| crystal | symmetry | system | method | remark | result |
|---|---|---|---|---|---|
| Ta₃NbMo₂ | P4/mmm | - | r2SCAN+rVV10 | - | density of states within about 0.2 eV of the Fermi level 0.925 states/eV per atom |
| InMg | P4/mmm | - | WC | - | density of states within about 0.2 eV of the Fermi level 0.396 states/eV per atom |
| Cu₂Si | Cmcm | - | LDA | - | density of states within about 0.2 eV of the Fermi level 0.191 states/eV per atom; energy relative to the P-62m structure -20.10 meV/atom |
| CuO | P3m1 | - | r2SCAN | - | density of states within about 0.2 eV of the Fermi level 1.154 states/eV per atom |
| La₅In | P4/mmm | - | PBEsol | - | density of states within about 0.2 eV of the Fermi level 1.404 states/eV per atom; shear modulus (Hill average) 15.48 GPa; Young's modulus (Hill average) 39.59 GPa; elastic constant C11 49.98 GPa; elastic constant C12 9.12 GPa; elastic constant C13 28.64 GPa |
| YCoSi | P4/nmm | - | LDA | - | density of states within about 0.2 eV of the Fermi level 0.980 states/eV per atom; largest spin moment on one atom 0.000 μB |
| Sr₂HfAlO₆ | Fm-3m | - | HSE06 | - | density of states within about 0.2 eV of the Fermi level 0.383 states/eV per atom |
| η-AuSn₄ | Ccce | +1.6% biaxial strain in the (010) plane, other dimensions held | AM05 | - | density of states within about 0.2 eV of the Fermi level 0.459 states/eV per atom; energy relative to the unstrained cell 5.767 meV/atom; mean in-plane stress, positive in tension 2.051 GPa |
| Ba₂Au₃Ga | Pmm2 | - | r2SCAN+SOC | - | density of states within about 0.2 eV of the Fermi level 0.541 states/eV per atom |
| Rh₅Pt | P4/mmm | - | rSCAN | - | density of states within about 0.2 eV of the Fermi level 1.367 states/eV per atom |
| Nb₃Co | Pm-3n | - | LDA | - | density of states within about 0.2 eV of the Fermi level 0.882 states/eV per atom |
| Mg₃In₂ | P-3m1 | - | HSEsol+SOC | doubtful | density of states within about 0.2 eV of the Fermi level 0.347 states/eV per atom |
| Ga₂NAs | P3m1 | +0.5% biaxial strain in the (0001) plane | LDA | - | density of states within about 0.2 eV of the Fermi level 0.133 states/eV per atom; energy relative to the unstrained cell 0.485 meV/atom; mean in-plane stress, positive in tension 1.028 GPa |
| LaPd2Ga | P63/mmc | - | mBEEF | - | density of states within about 0.2 eV of the Fermi level 0.493 states/eV per atom |
| TaWNb₂C₄ | P3m1 | - | BLYP | - | density of states within about 0.2 eV of the Fermi level 0.647 states/eV per atom |
| ScTiRuFe | F-43m | - | AM05+SOC | - | density of states within about 0.2 eV of the Fermi level 0.877 states/eV per atom; largest spin moment on one atom 0.418 μB; largest orbital moment on one atom, in size 0.029 μB |
| CaAg3Ga2 | Cmmm | -1% biaxial strain in the (001) plane | r2SCAN-L | - | density of states within about 0.2 eV of the Fermi level 0.339 states/eV per atom; energy relative to the unstrained cell 1.188 meV/atom; mean in-plane stress, positive in tension -1.438 GPa |
| TaFeCoSi | F-43m | - | r2SCAN+rVV10 | - | density of states within about 0.2 eV of the Fermi level 0.200 states/eV per atom; mean Fermi velocity 3.033 10⁵ m/s; spin polarisation near the Fermi level 99.74 %; largest spin moment on one atom 1.208 μB |
| ScRhAu2 | P4/mmm | -3% uniaxial strain along [110] | LDA | - | density of states within about 0.2 eV of the Fermi level 0.118 states/eV per atom; uniaxial stress, positive in tension -7.797 GPa |
| Sc₂CrMn₂Fe | C2/m | - | r2SCAN+rVV10 | doubtful: the run may have ended in a false, metastable or unconverged electronic or spin state | density of states within about 0.2 eV of the Fermi level 1.355 states/eV per atom; spin polarisation near the Fermi level -52.69 %; largest spin moment on one atom 3.345 μB |
| Sr₂PdPt | R3m | on the lattice of Sr2PdCu | MS0 | - | density of states within about 0.2 eV of the Fermi level 0.625 states/eV per atom; mean Fermi velocity 2.896 10⁵ m/s |
| LaScRhSi₂ | I-4m2 | - | HSE06 | - | density of states within about 0.2 eV of the Fermi level 0.396 states/eV per atom |
| CaRuIrAs₂ | I-4m2 | - | LDA | - | density of states within about 0.2 eV of the Fermi level 0.374 states/eV per atom |
| Co₂AuCu | P4/mmm | - | LDA | - | density of states within about 0.2 eV of the Fermi level 1.233 states/eV per atom; mean Fermi velocity 2.407 10⁵ m/s; spin polarisation near the Fermi level -78.58 %; largest spin moment on one atom 1.749 μB |